r²SCAN+rVV10 gives the reaction O-H* + Si2Cl6 → O-Si(SiCl3)Cl2* + HCl (first ligand exchange; SiCl3 = trichlorosilyl) on 2×1-reconstructed silicon (100) surface with each dimer capped by one OH and one H, every OH at the same end along the row (A_cell = 1.18 nm²) (remark: so low a frequency is only rough) a lower bound on the magnitude of the TS imaginary frequency of 36 cm^-1.